First-principles data

According to LAK on r2SCAN geometries, an O atom (bonded to 2 In and 2 Zn; 3.40 Å from the defect) at interstitial H (charge +1; as a hydroxyl; nearest metals Zn at 2.4 Å, Zn at 2.6 Å, In at 2.6 Å, In at 2.8 Å and In at 3.0 Å) in amorphous In-Zn oxide (In:Zn = 1:1) (remark: such values missed their lab check; a learned potential made the glass) has a ¹⁷O QCC (C_Q) of 2.38 MHz. At the r²SCAN level, an O atom (bonded to 3 In at 2.08 to 2.12 Å) in InGaZnO4 (amorphous, low density, 4.75 g/cm³) (sample 7, generated by quenching, no defect introduced) (remark: such values missed their lab check; a learned potential made the glass) shows a ¹⁷O QCC (C_Q) of 4.82 MHz and a quadrupolar asymmetry parameter ηQ of 0.50. At the HSE06 on r2SCAN geometries level, an O atom (bonded to 3 In and 1 Zn at 2.04 to 2.21 Å) in amorphous In-Zn oxide (In:Zn = 1:2) (defect-free, quenched sample 1) (remark: such values missed their lab check; a learned potential made the glass) shows a ¹⁷O QCC (C_Q) of 2.41 MHz. According to r²SCAN, an O atom (bonded to 1 In and 2 Ga; 3.22 Å from the defect) at interstitial H (charge -1; as H on metal; nearest metals Ga at 1.6 Å, Ga at 2.9 Å, Ga at 3.1 Å, In at 3.2 Å and In at 3.2 Å) in amorphous 1:4:1 indium-gallium-zinc oxide (remark: such values missed their lab check; a learned potential made the glass; usually not the lowest form at this charge; includes a lasting rearrangement of the glass) has a ¹⁷O QCC (C_Q) of 5.58 MHz and a quadrupolar asymmetry parameter ηQ of 0.55. At the LAK on r2SCAN geometries level, an O atom (bonded to 2 In, 1 Ga and 1 Zn; to 1 In, 1 Ga and 1 Zn without the defect; 2.55 Å from the defect) at interstitial H (charge -1; as H on metal; nearest metals In at 1.9 Å, In at 2.0 Å, Zn at 2.5 Å, Ga at 2.7 Å and Zn at 3.1 Å) in amorphous 2:2:1 indium-gallium-zinc oxide (remark: such values missed their lab check; a learned potential made the glass; usually not the lowest form at this charge; includes a lasting rearrangement of the glass) shows a ¹⁷O QCC (C_Q) of -2.26 MHz. According to r²SCAN, an O atom (of a hydroxyl; neighbours Ga at 1.98 Å (which has 4 O), Zn at 2.26 Å (5 O), In at 2.28 Å (6 O); H at 1.016 Å; 1.02 Å from the defect) at interstitial H (charge +1; as a hydroxyl; nearest metals Ga at 2.3 Å, Zn at 2.5 Å, In at 2.7 Å, Ga at 2.7 Å and Zn at 2.8 Å) in amorphous 2:1:1 indium-gallium-zinc oxide (remark: such values missed their lab check; a learned potential made the glass) has a ¹⁷O QCC (C_Q) of 4.49 MHz and a quadrupolar asymmetry parameter ηQ of 0.58. At the HSE06 on r2SCAN geometries level, an O atom (bonded to 1 In, 1 Ga and 2 Zn; 3.03 Å from the defect) at an O vacancy (charge +2; the missing O was bonded to 1 Ga and 3 Zn; nearest metals Zn at 2.2 Å, Zn at 2.4 Å, Ga at 2.4 Å, Zn at 2.6 Å and Ga at 3.1 Å) in amorphous In-Ga-Zn oxide (In:Ga:Zn = 1:1:4) (remark: such values missed their lab check; a learned potential made the glass) shows a ¹⁷O QCC (C_Q) of -1.28 MHz. According to r2SCAN with semicore states, an O atom (bonded to 1 Ga and 2 Zn at 1.80 to 1.96 Å) in amorphous 1:3:6 indium-gallium-zinc oxide (sample 3, generated by quenching, no defect introduced) (remark: such values missed their lab check; a learned potential made the glass) has a ¹⁷O QCC (C_Q) of 4.12 MHz. According to LAK on r2SCAN geometries, an O atom (bonded to 3 In and 1 Zn at 1.98 to 2.12 Å) in amorphous In-Zn oxide (In:Zn = 2:1) (defect-free, quenched sample 1) (remark: such values missed their lab check; a learned potential made the glass) has a ¹⁷O QCC (C_Q) of -1.53 MHz. At the LAK on r2SCAN geometries level, an O atom (bonded to 1 In and 2 Ga; 3.05 Å from the defect) at an O vacancy (charge 0; the missing O was bonded to 2 In and 2 Zn; nearest metals In at 1.7 Å, In at 2.2 Å, Zn at 2.2 Å, Zn at 2.6 Å and In at 3.4 Å) in amorphous 4:2:3 indium-gallium-zinc oxide (remark: such values missed their lab check; a learned potential made the glass) shows a ¹⁷O QCC (C_Q) of 5.25 MHz. According to LAK on r2SCAN geometries, an O atom (bonded to 2 Ga and 1 Zn; 2.49 Å from the defect) at interstitial H (charge -1; as H on metal; nearest metals Zn at 1.6 Å, Ga at 2.2 Å, Ga at 2.4 Å, Ga at 2.9 Å and Ga at 3.0 Å) in amorphous gallium-zinc oxide (1:1 Ga:Zn) (remark: such values missed their lab check; a learned potential made the glass; usually not the lowest form at this charge) has a ¹⁷O QCC (C_Q) of 4.75 MHz. At the r²SCAN level, an O atom (bonded to 1 In and 2 Ga at 1.80 to 2.12 Å) in amorphous 3:1:1 indium-gallium-zinc oxide (sample 1, generated by quenching, no defect introduced) (remark: such values missed their lab check; a learned potential made the glass) shows a ¹⁷O QCC (C_Q) of 5.73 MHz and a quadrupolar asymmetry parameter ηQ of 0.07. At the LAK on r2SCAN geometries level, an O atom (bonded to 2 Ga and 1 Zn at 1.87 to 1.96 Å) in amorphous 1:2:1 indium-gallium-zinc oxide (sample 4, generated by quenching, no defect introduced) (remark: such values missed their lab check; a learned potential made the glass) shows a ¹⁷O QCC (C_Q) of 4.31 MHz. According to LAK on r2SCAN geometries, an O atom (bonded to 2 Ga and 1 Zn; 2.72 Å from the defect) at interstitial H (charge +1; as a hydroxyl; nearest metals Ga at 2.3 Å, Zn at 2.4 Å, Zn at 2.7 Å, Zn at 2.7 Å and Ga at 3.2 Å) in amorphous 1:3:2 indium-gallium-zinc oxide (remark: such values missed their lab check; a learned potential made the glass) has a ¹⁷O QCC (C_Q) of 3.32 MHz. At the r²SCAN level, an O atom (bonded to 3 Zn; 3.18 Å from the defect) at interstitial H (charge -1; as H on metal; nearest metals In at 1.9 Å, In at 2.0 Å, Zn at 3.1 Å, Zn at 3.2 Å and In at 3.3 Å) in amorphous 2:1:2 indium-gallium-zinc oxide (remark: such values missed their lab check; a learned potential made the glass; the structure isn't a minimum in HSE06; usually not the lowest form at this charge) shows a ¹⁷O QCC (C_Q) of 2.95 MHz and a quadrupolar asymmetry parameter ηQ of 0.28. According to HSE06 on r2SCAN geometries, an O atom (bonded to 2 In and 1 Zn; 1.67 Å from the defect) at interstitial H (charge +1; as a hydroxyl; nearest metals Zn at 2.3 Å, Zn at 2.3 Å, In at 2.6 Å, In at 2.9 Å and In at 3.0 Å) in amorphous 3:1:2 indium-gallium-zinc oxide (remark: such values missed their lab check; a learned potential made the glass) has a ¹⁷O QCC (C_Q) of 4.74 MHz. At the r2SCAN with semicore states level, an O atom (bonded to 1 In, 1 Ga and 2 Zn at 1.93 to 2.13 Å) in amorphous 4:1:1 indium-gallium-zinc oxide (sample 4, generated by quenching, no defect introduced) (remark: such values missed their lab check; a learned potential made the glass) shows a ¹⁷O QCC (C_Q) of 2.30 MHz. According to r²SCAN, an O atom (bonded to 3 In; to 4 In without the defect; 3.76 Å from the defect) at interstitial H (charge +1; as a hydroxyl; nearest metals In at 2.6 Å, In at 2.6 Å, In at 2.7 Å, In at 3.1 Å and In at 3.3 Å) in a-In2O3 (remark: such values missed their lab check; a learned potential made the glass) has a ¹⁷O QCC (C_Q) of 4.80 MHz and a quadrupolar asymmetry parameter ηQ of 0.72. According to LAK on r2SCAN geometries, an O atom (bonded to 2 In and 2 Ga; 3.06 Å from the defect) at interstitial H (charge -1; as a hydroxyl; nearest metals In at 2.6 Å, Ga at 2.6 Å, Ga at 2.8 Å, In at 2.8 Å and In at 3.1 Å) in amorphous 10:1:1 indium-gallium-zinc oxide (remark: such values missed their lab check; a learned potential made the glass; it may ionize in a larger cell; metals trap two of the electrons, and in HSE06 such forms are almost never as stable as charge +1; includes a lasting rearrangement of the glass) has a ¹⁷O QCC (C_Q) of -2.11 MHz. According to r²SCAN, an O atom (bonded to 1 In and 2 Zn; 2.68 Å from the defect) at an O vacancy holding two H (charge +2; as one H on metal and a hydroxyl; the missing O was bonded to 1 In and 3 Zn; nearest metals Zn at 1.9 Å, Zn at 1.9 Å, In at 2.4 Å, Zn at 2.5 Å and Zn at 3.0 Å) in amorphous indium-zinc oxide (1:3 In:Zn) (remark: such values missed their lab check; a learned potential made the glass) has a ¹⁷O QCC (C_Q) of 4.45 MHz and a quadrupolar asymmetry parameter ηQ of 0.77. At the r²SCAN level, an O atom (bonded to 2 In and 2 Ga; 2.76 Å from the defect) at an O vacancy (charge +2; the missing O was bonded to 2 In and 1 Ga; nearest metals In at 2.2 Å, In at 2.4 Å, Ga at 2.8 Å, Ga at 3.1 Å and Ga at 3.4 Å) in amorphous indium-gallium oxide (1:1 In:Ga) (remark: such values missed their lab check; a learned potential made the glass; includes a lasting rearrangement of the glass) shows a ¹⁷O QCC (C_Q) of -2.79 MHz and a quadrupolar asymmetry parameter ηQ of 0.41. At the r²SCAN level, an O atom (bonded to 3 Ga; 2.85 Å from the defect) at an O vacancy holding two H (charge 0; as two H on metals; the missing O was bonded to 3 Ga; nearest metals Ga at 1.9 Å, Ga at 2.0 Å, Ga at 2.4 Å, Ga at 3.3 Å and Ga at 3.4 Å) in amorphous Ga-Zn oxide (Ga:Zn = 2:1) (remark: such values missed their lab check; a learned potential made the glass) shows a ¹⁷O QCC (C_Q) of 5.98 MHz and a quadrupolar asymmetry parameter ηQ of 0.60.